Simulation summary

## KLiCdS2 [I-4m2]
r²SCAN+rVV10 results
volume: 22.7 Å³ per atom